Computed values

Crystal, Space group, Theory, Result
HoCoGe, "Pnma, orthorhombic", r2SCAN meta-GGA, V_zz at the Co nucleus 4.81 ×10²¹ V/m²; Co quadrupolar asymmetry parameter η_Q 0.81; abs(C_Q) for Co 48.8 MHz; frequency of the uppermost Co NQR line 9.73 MHz; V_zz at the Ge nucleus -3.28 ×10²¹ V/m²; Ge quadrupolar asymmetry parameter η_Q 0.74
CaPuO₂Br, "P2₁/m, monoclinic", r2SCAN+U, V_zz at the Ca nucleus 5.01 ×10²¹ V/m²; Ca quadrupolar asymmetry parameter η_Q 0.29; abs(C_Q) for Ca 4.94 MHz; frequency of the uppermost Ca NQR line 1.05 MHz; V_zz at the Br nucleus 3.41 ×10²¹ V/m²; Br quadrupolar asymmetry parameter η_Q 0.40
CaAcAsTe, "R3m, rhombohedral", r2SCAN+rVV10, V_zz at the As nucleus 1.36 ×10²¹ V/m²; As quadrupolar asymmetry parameter η_Q 0.00; abs(C_Q) for As 10.3 MHz; frequency of the uppermost As NQR line 5.13 MHz; V_zz at the Te nucleus 0.72 ×10²¹ V/m²; Te quadrupolar asymmetry parameter η_Q 0.00
(O₂)Zn₂F₅, "Cmmm, orthorhombic", r2SCAN meta-GGA, V_zz at the Zn nucleus -0.84 ×10²¹ V/m²; Zn quadrupolar asymmetry parameter η_Q 0.41; abs(C_Q) for Zn 2.49 MHz; frequency of the uppermost Zn NQR line 0.724 MHz; V_zz at the O nucleus -13.8 ×10²¹ V/m²; O quadrupolar asymmetry parameter η_Q 0.12
Hf₄AlP, "I422, tetragonal", r2SCAN meta-GGA, V_zz at the Hf nucleus -15.7 ×10²¹ V/m²; Hf quadrupolar asymmetry parameter η_Q 0.66; abs(C_Q) for Hf 1277 MHz; frequency of the uppermost Hf NQR line 261 MHz; V_zz at the Al nucleus 4.77 ×10²¹ V/m²; Al quadrupolar asymmetry parameter η_Q 0.00
Y₃ThP₄, "Cmmm, orthorhombic", r2SCAN meta-GGA, V_zz at the Th nucleus 2.45 ×10²¹ V/m²; Th quadrupolar asymmetry parameter η_Q 0.54; abs(C_Q) for Th 184 MHz; frequency of the uppermost Th NQR line 52.6 MHz
La2AuGaTe5, Cmc21, r2SCAN+rVV10, V_zz at the Ga nucleus -2.54 ×10²¹ V/m²; Ga quadrupolar asymmetry parameter η_Q 0.99; abs(C_Q) for Ga 10.5 MHz; frequency of the uppermost Ga NQR line 6.04 MHz
Ca2Ni3RhAs4, P-4m2, r2SCAN meta-GGA, V_zz at the Ca nucleus -0.27 ×10²¹ V/m²; Ca quadrupolar asymmetry parameter η_Q 0.59; abs(C_Q) for Ca 0.264 MHz; frequency of the uppermost Ca NQR line 0.054 MHz; V_zz at the Rh nucleus -3.57 ×10²¹ V/m²; Rh quadrupolar asymmetry parameter η_Q 0.00
V₃MoFe₂, "Cmmm, orthorhombic", r2SCAN meta-GGA, V_zz at the Mo nucleus 2.26 ×10²¹ V/m²; Mo quadrupolar asymmetry parameter η_Q 0.10; abs(C_Q) for Mo 1.20 MHz; frequency of the uppermost Mo NQR line 0.359 MHz
C₂₀H₂₂Cl₂CuN₂O₂, "P-1, triclinic", r2SCAN+rVV10, V_zz at the N nucleus -4.62 ×10²¹ V/m²; N quadrupolar asymmetry parameter η_Q 0.20; abs(C_Q) for N 2.28 MHz; frequency of the uppermost N NQR line 1.83 MHz; V_zz at the Cu nucleus -3.37 ×10²¹ V/m²; Cu quadrupolar asymmetry parameter η_Q 0.95
ZrTi₃C₂Sb₂, "P3m1, trigonal", r2SCAN meta-GGA, V_zz at the Zr nucleus 3.59 ×10²¹ V/m²; Zr quadrupolar asymmetry parameter η_Q 0.00; abs(C_Q) for Zr 15.3 MHz; frequency of the uppermost Zr NQR line 4.59 MHz
FeRhSi, "P4/nmm, tetragonal", r2SCAN meta-GGA, V_zz at the Fe nucleus 4.62 ×10²¹ V/m²; Fe quadrupolar asymmetry parameter η_Q 0.00; V_zz at the Rh nucleus -2.54 ×10²¹ V/m²; Rh quadrupolar asymmetry parameter η_Q 0.00; V_zz at the Si nucleus -1.58 ×10²¹ V/m²; Si quadrupolar asymmetry parameter η_Q 0.00